When WRh₂MnO₈ in P2/m is calculated with OFR2, the magnetic moment is 0.26 μB/atom.
We ran v2-sregTM on Co₄Ir₂MoTa in Cmmm and found that its theoretical band gap E_g is 0.00 eV.
We ran r2SCANh on ordered ZnS₀.₂₅Se₀.₇₅ in Pmm2 and found that its theoretical smallest direct gap is 2.611 eV.
When CBr3F in Pnma (at 6 GPa) is calculated with HSE06+D3(BJ) (remark: doubtful), the harmonic average of the effective mass of holes over crystal directions is 1.400 m_e.
When MgSnBi2 in P4/mmm is calculated with MN15-L (remark: doubtful), the N(E) within ~0.2 eV of E_F is 0.519 states/eV per atom and the ⟨v_F⟩ is 7.593 10⁵ m/s.
When Au₆PtAg in I4/mmm (with the lattice vectors of MgPtAu₆) is calculated with DFT (PBEsol), the B_0 is 181 GPa.
We ran DFT (PBEsol) on ordered Sc₀.₂₅Al₀.₇₅N in R3m ((112̄0) biaxial strain, ε = -1.5%) and found that its effective mass of electrons is 0.92 m_e.
We ran HSE06 hybrid DFT on SnCuSb₂ in I4̄2d ((001) biaxial strain, ε = -1.5%) and found that its theoretical band gap E_g is 0.00 eV.
When antifluorite potassium hexachlororhenate (ε_[001] = +1.5%, uniaxial) is calculated with evGW@r2SCAN (remark: not the ground state), the theoretical band gap E_g is 4.75 eV.
When Pb6Si3C in I-4m2 is calculated with DFT (PBEsol), the atomic volume is 27.3 Å^3/atom.
When Hf2Ti2SnS10 in C2/m is calculated with PET-MAD-S 1.6+D3(BJ) (machine-learned potential), the arithmetic mean of the Voigt and Reuss shear moduli is 24.71 GPa, the Young's modulus (Voigt–Reuss–Hill average) is 61.05 GPa and the Poisson's ratio (Voigt–Reuss–Hill average) is 0.235.
When Al₅Pt₃ in C2/m is calculated with optPBE-vdW, the N(E) within ~0.2 eV of E_F is 0.298 states/eV per atom.
When Mo₄Ta₂Ti in C2/m is calculated with vdW-DF2, the N(E) within ~0.2 eV of E_F is 0.740 states/eV per atom.
We ran r2SCAN meta-GGA on Co₅Ca in P6/mmm and found that its formation energy per atom is 0.06 eV atom⁻¹.
When In₂CdGeP₄ in I4̄2m is calculated with MACE-MPA-0 (machine-learned potential) (remark: without LO-TO splitting), the top zone-centre optical mode is 323 cm-1.
We ran DFT (PBEsol) on NiNb₃O₈ in Cm and found that its B_0 is 154 GPa.
We ran DFT (PBEsol) on CeAs₅ in P2₁/m and found that its N(E) within ~0.4 eV of E_F is 1.593 states/eV per atom, its spin polarization near E_F is 37.70 % and its maximum site-projected spin moment is 0.439 μ_B.
When HfTiTa2Si8 in P2 is calculated with r2SCAN meta-GGA, the length of lattice vector a is 4.855 Å, the unit-cell parameter b is 8.402 Å, the c is 4.956 Å, the crystal density is 7.651 g cm⁻³, the average nearest-neighbor distance is 2.555 Å and the interaxial angle β in the conventional cell is 119.2 degrees.
We ran HLE17 on PdNi₃Ba₂P₈ in P4̄m2 and found that its N(E) within ~0.4 eV of E_F is 0.367 states/eV per atom.
We ran HSE06 hybrid DFT on AgBr₃ in R3̄m and found that its theoretical band gap E_g is 1.25 eV.
We ran SCAN on InLaCa₂Si in I4mm (remark: doubtful: it includes the strain energy of another functional's geometry) and found that its formation energy per atom is -0.45 eV atom⁻¹.
When Al₇P₂AsSb₄ in R3m (with the lattice vectors of Ga₇P₂AsSb₄) is calculated with r2SCAN meta-GGA, the theoretical smallest direct gap is 0.786 eV.
We ran MACE-MPA-0+D3(BJ) (machine-learned potential) on CaSiP₂O₈ in C2/c and found that its arithmetic mean of the Voigt and Reuss shear moduli is 66.45 GPa, its Young's modulus (Voigt–Reuss–Hill average) is 160.1 GPa, its Poisson's ratio (Voigt–Reuss–Hill average) is 0.205, its longitudinal acoustic velocity (polycrystalline average) is 7.459 km s⁻¹, its v_t (polycrystal) is 4.544 km s⁻¹ and its θ_D^el is 670.0 K.
We ran PBEsol+DMFT on MoFe₃ in Pm3̄n and found that its largest lasting magnetic moment of any d shell in the paramagnetic regime is 1.397 μ_B, its max. instantaneous d moment is 2.181 μ_B and its quasiparticle mass enhancement is 3.496.
When Ni8Zr5Ti3 in I4/mmm (+2.25% shear strain between [100] and [001]) is calculated with DFT (PBEsol), the N(E) within ~0.4 eV of E_F is 1.137 states/eV per atom, the E_strain is 0.786 meV atom⁻¹ and the τ is 0.747 GPa.
When CuRhFe in P4/nmm (with the lattice vectors of FeRhPd) is calculated with SCAN+rVV10, the theoretical band gap E_g is 0.00 eV.
We ran HSE06+D3(BJ) on CI₂OS in P2₁/c and found that its theoretical band gap E_g is 2.90 eV.
When CuCaF₆ in C2/m is calculated with SevenNet-0 (machine-learned potential), the atomic volume is 12.2 Å^3/atom.
We ran MACE-MPA-0 (machine-learned potential) on Nb5Se3S in Cm (remark: without LO-TO splitting) and found that its top zone-centre optical mode is 295 cm-1.
When Ti₃HfC₂N₂ in Pmmm is calculated with DFT (PBEsol), the frequency of the lowest Γ-point optical mode (negative values denote imaginary frequencies) is 174.5 cm-1.
We ran B3LYP on Cu3TaS3Te in R3m and found that its theoretical smallest direct gap is 3.530 eV.
We ran r2SCAN meta-GGA on Al₂MnFe₄ in R3̄m (at 2 gigapascals) and found that its magnetic moment is 1.75 μB/atom.